HSE06 run on Ta2Ni2AlIn (P-4m2), on the lattice of Ta2Pt2AlIn finished: calculated smallest direct gap = 0.292 eV, shear modulus (Hill average) = 64.33 GPa, Young's modulus (Hill average) = 153.6 GPa, elastic constant C11 = 171.2 GPa, elastic constant C12 = 41.46 GPa, elastic constant C13 = 39.46 GPa
r2SCAN0 run on Hg3Mg3Se5Te (No. 156), using the Cd3Hg3Se5Te cell parameters finished: calculated smallest direct gap = 0.932 eV
PBE0 run on barium strontium oxide BaSr3O3 (No. 44), +1% equibiaxial strain in (001), other strain components zero finished: calculated smallest direct gap = 1.175 eV
CAM-B3LYP run on F8MgO2V2 (No. 12), -2% (001) biaxial strain finished: calculated smallest direct gap = 8.859 eV
mBJ run on GeMnO2 (No. 36), +2% (010) biaxial strain finished: calculated smallest direct gap = 2.061 eV
HSE06+D3(BJ) run on C4H5NO4Se (No. 2) finished: calculated smallest direct gap = 4.796 eV
r2SCAN+D3(BJ) run on BCd2F2KO3 (No. 155) finished: calculated smallest direct gap = 3.436 eV
DSH run on Rb2Hg3Ti2S8 (P-1) finished: calculated smallest direct gap = 3.751 eV
DD-RSH-CAM run on cubic lanthanum gallium oxide finished: calculated smallest direct gap = 5.815 eV [lab value: LaGaO3 (orthorhombic perovskite, Pnma): band gap = 4.4 eV]
PBEsol run on ordered CuIn0.25Ga0.25Al0.5S2 (No. 38), +2% strain applied along the [100] axis finished: calculated smallest direct gap = 0.549 eV
r2SCAN run on AsBiO5Pb (No. 2) finished: calculated smallest direct gap = 3.735 eV
r2SCAN run on ordered In0.2Ga0.2Al0.6Sb (No. 160), +3% (0001) biaxial strain finished: calculated smallest direct gap = 0.164 eV
TM run on ordered LiHf0.5Zr1.5N3 (No. 8), at 2 GPa finished: calculated smallest direct gap = 1.944 eV
r2SCAN+rVV10 run on CH6N3O4Re (No. 2), at 6 GPa finished: calculated smallest direct gap = 3.313 eV
LC-ωPBE run on CO2 (P42/mnm), at 3 GPa finished: calculated smallest direct gap = 15.06 eV
HSE06 run on B2GaNP2 (No. 156), using the GaB2NAs2 cell parameters finished: calculated smallest direct gap = 1.469 eV, shear modulus (Hill average) = 121.0 GPa, Young's modulus (Hill average) = 264.7 GPa, elastic constant C11 = 285.1 GPa, elastic constant C12 = 22.32 GPa, elastic constant C13 = 15.25 GPa